Crystal  Space group  Functional  Average volume per atom [Å^3/atom]
CaCd2Zn2Se5  R3m  DFT-PBEsol  27
InAl4PAs4  Imm2  optB88-vdW  24